Relaxed structures from a DFT study of these cases:
- a 2-atom Bi cluster on bare β-Si3N4(0001)
- a single Bi adatom on bare β-Si3N4(0001)
- a 3-atom Bi cluster on bare β-Si3N4(0001)
- a 4-atom Bi cluster on bare β-Si3N4(0001)
- a 5-atom Bi cluster on bare β-Si3N4(0001)
- a 6-atom Bi cluster on bare β-Si3N4(0001)

They can include metastable forms and reference structures, such as a clean host or a free molecule. Learned potentials proposed many of the starting structures, and made any amorphous part.

A slab (Bi6H18N60Si45), relaxed in PBEsol with the first 60 atoms held:
129
Lattice="13.1581 0 0 -6.5791 11.3953 0 0 0 25.8" pbc="T T F"
H 10.907 0.976 2
H 6.859 1.36 2
H 1.971 1.461 2
H 4.328 4.775 2
H 0.28 5.159 2
H 8.55 5.26 2
H -2.251 8.573 2
H 6.859 8.957 2
H 1.971 9.058 2
H 4.547 1.866 2.36
H -0.658 2.726 2.36
H 9.269 3.005 2.36
H -2.032 5.664 2.36
H 5.922 6.525 2.36
H 2.69 6.803 2.36
H 4.547 9.463 2.36
H -0.657 10.323 2.36
H -3.889 10.601 2.36
N 8.772 0 3.197
Si 10.487 0.212 3.197
Si 7.731 1.379 3.197
Si 1.52 2.207 3.197
N -0.204 2.392 3.197
N 4.609 2.426 3.197
N 8.752 2.779 3.197
N 2.193 3.798 3.197
Si 3.908 4.011 3.197
Si 1.152 5.177 3.197
Si 8.099 6.006 3.197
N -1.97 6.225 3.197
N 6.376 6.19 3.197
N 2.173 6.577 3.197
N -4.386 7.597 3.197
Si -2.672 7.809 3.197
Si 7.731 8.975 3.197
Si 1.52 9.804 3.197
N -0.204 9.989 3.197
N 4.609 10.023 3.197
N -4.406 10.375 3.197
N 4.386 0 4.649
N 10.985 1.02 4.649
N 1.97 1.372 4.649
N 6.782 1.406 4.649
Si 5.059 1.591 4.649
Si -1.152 2.42 4.649
Si 9.251 3.586 4.649
N -2.193 3.798 4.649
N 4.406 4.818 4.649
N 0.203 5.205 4.649
N 8.549 5.171 4.649
Si -1.52 5.39 4.649
Si 5.427 6.218 4.649
Si 2.672 7.384 4.649
N 4.386 7.597 4.649
N -2.173 8.617 4.649
N 1.97 8.969 4.649
N 6.782 9.003 4.649
Si 5.059 9.188 4.649
Si -1.152 10.017 4.649
Si -3.908 11.183 4.649
Si 10.472 0.205 6.054
Si 7.726 1.386 6.102
Si 1.506 2.194 6.087
N -0.223 2.371 6.116
N 4.615 2.418 6.11
N 8.752 2.786 6.098
N 2.185 3.799 6.148
Si 3.917 4.001 6.112
Si 1.156 5.187 6.075
Si 8.087 5.997 6.111
N -1.918 6.221 6.119
N 6.352 6.16 6.123
N 2.171 6.597 6.121
N -4.375 7.584 6.122
Si -2.657 7.797 6.084
Si 7.751 8.983 6.102
Si 1.479 9.794 6.114
N -0.239 9.958 6.127
N 4.626 10.024 6.1
N -4.426 10.409 6.116
N 2.186 11.384 6.138
N 10.88 1.09 7.499
N 6.782 1.367 7.533
N 6.789 8.871 7.532
Si 5.106 9.177 7.55
N 2.04 1.414 7.556
Si 5.047 1.557 7.577
Si -1.15 2.43 7.632
Si 9.245 3.579 7.575
N -2.192 3.813 7.633
N 4.333 4.819 7.584
N 0.233 5.159 7.565
N 8.575 5.188 7.553
Si 5.436 6.185 7.619
Si 2.674 7.429 7.583
N -2.26 8.645 7.551
N 2.02 9.019 7.57
N -2.218 11.375 7.649
Si -1.527 5.418 7.655
N 4.392 7.593 7.674
Si -1.145 10.005 7.673
Si -3.947 11.13 7.68
Si 10.305 0.079 8.711
Si 1.356 2.355 8.786
Si 1.383 5.176 8.797
Si -2.807 7.61 8.786
N 4.723 10.175 8.911
Si 7.662 1.388 9.045
N 4.651 2.4 9.035
N 8.727 2.742 8.996
N 6.388 6.027 9.049
N 2.152 6.616 9.046
Si 7.704 9.007 9.03
N -0.238 2.405 9.057
Si 4.026 3.973 9.094
Si 8.101 5.901 9.089
N -1.967 6.24 9.061
Si 1.415 9.732 9.077
N -0.221 9.968 9.071
N -4.504 10.362 9.057
N 2.216 3.778 9.311
N 8.718 7.569 9.286
N 2.16 11.376 9.286
Bi 5.597 1.242 10.695
Bi 9.223 4.066 10.71
Bi 2.549 7.957 10.844
Bi 5.397 9.3 10.797
Bi 5.191 5.613 10.871
Bi 6.744 3.515 12.344

A slab (Bi6H18N60Si45), relaxed in rev-vdW-DF2 with the first 60 atoms held:
129
Lattice="13.1581 0 0 -6.5791 11.3953 0 0 0 25.8" pbc="T T F"
H 10.907 0.976 2
H 6.859 1.36 2
H 1.971 1.461 2
H 4.328 4.775 2
H 0.28 5.159 2
H 8.55 5.26 2
H -2.251 8.573 2
H 6.859 8.957 2
H 1.971 9.058 2
H 4.547 1.866 2.36
H -0.658 2.726 2.36
H 9.269 3.005 2.36
H -2.032 5.664 2.36
H 5.922 6.525 2.36
H 2.69 6.803 2.36
H 4.547 9.463 2.36
H -0.657 10.323 2.36
H -3.889 10.601 2.36
N 8.772 0 3.197
Si 10.487 0.212 3.197
Si 7.731 1.379 3.197
Si 1.52 2.207 3.197
N -0.204 2.392 3.197
N 4.609 2.426 3.197
N 8.752 2.779 3.197
N 2.193 3.798 3.197
Si 3.908 4.011 3.197
Si 1.152 5.177 3.197
Si 8.099 6.006 3.197
N -1.97 6.225 3.197
N 6.376 6.19 3.197
N 2.173 6.577 3.197
N -4.386 7.597 3.197
Si -2.672 7.809 3.197
Si 7.731 8.975 3.197
Si 1.52 9.804 3.197
N -0.204 9.989 3.197
N 4.609 10.023 3.197
N -4.406 10.375 3.197
N 4.386 0 4.649
N 10.985 1.02 4.649
N 1.97 1.372 4.649
N 6.782 1.406 4.649
Si 5.059 1.591 4.649
Si -1.152 2.42 4.649
Si 9.251 3.586 4.649
N -2.193 3.798 4.649
N 4.406 4.818 4.649
N 0.203 5.205 4.649
N 8.549 5.171 4.649
Si -1.52 5.39 4.649
Si 5.427 6.218 4.649
Si 2.672 7.384 4.649
N 4.386 7.597 4.649
N -2.173 8.617 4.649
N 1.97 8.969 4.649
N 6.782 9.003 4.649
Si 5.059 9.188 4.649
Si -1.152 10.017 4.649
Si -3.908 11.183 4.649
Si 10.473 0.203 6.06
Si 7.724 1.388 6.108
Si 1.505 2.195 6.091
N -0.226 2.371 6.122
N 4.617 2.418 6.114
N 8.751 2.79 6.106
N 2.186 3.8 6.146
Si 3.919 4.002 6.119
Si 1.158 5.189 6.081
Si 8.086 5.995 6.118
N -1.918 6.22 6.125
N 6.349 6.16 6.131
N 2.173 6.6 6.127
N -4.377 7.584 6.124
Si -2.658 7.797 6.089
Si 7.749 8.985 6.11
Si 1.479 9.791 6.12
N -0.24 9.958 6.131
N 4.629 10.021 6.108
N -4.426 10.412 6.123
N 2.185 11.384 6.138
N 10.874 1.087 7.51
N 6.785 1.369 7.547
N 2.034 1.421 7.565
Si 5.05 1.561 7.586
Si -1.155 2.425 7.642
Si 9.241 3.583 7.588
N -2.193 3.813 7.644
N 4.334 4.814 7.599
N 0.237 5.157 7.575
N 8.576 5.195 7.567
Si 5.436 6.18 7.633
Si 2.674 7.429 7.597
N -2.262 8.641 7.56
N 6.798 8.881 7.552
N 2.015 9.019 7.583
Si 5.111 9.18 7.565
Si -1.521 5.417 7.664
N 4.395 7.595 7.69
Si -1.149 10.002 7.678
Si -3.946 11.141 7.687
N -2.215 11.378 7.652
Si 10.313 0.09 8.743
Si 1.352 2.335 8.821
Si 1.361 5.181 8.835
Si -2.784 7.621 8.822
N 4.718 10.174 8.931
N 4.645 2.397 9.05
N 8.724 2.75 9.016
Si 7.659 1.397 9.067
N -0.247 2.391 9.073
Si 4.02 3.97 9.115
Si 8.104 5.908 9.111
N 6.39 6.031 9.069
N -1.953 6.24 9.076
N 2.16 6.611 9.065
Si 7.715 9.023 9.056
Si 1.407 9.729 9.096
N -0.231 9.956 9.084
N -4.495 10.381 9.078
N 2.203 3.774 9.327
N 8.732 7.579 9.303
N 2.159 11.379 9.299
Bi 5.583 1.22 10.73
Bi 9.242 4.072 10.75
Bi 5.406 9.339 10.85
Bi 5.189 5.605 10.911
Bi 2.513 7.965 10.895
Bi 6.75 3.498 12.413
